Cu3In3Se8Si in P-4, tetragonal | r²SCAN+rVV10 | E_f: -0.5 eV per atom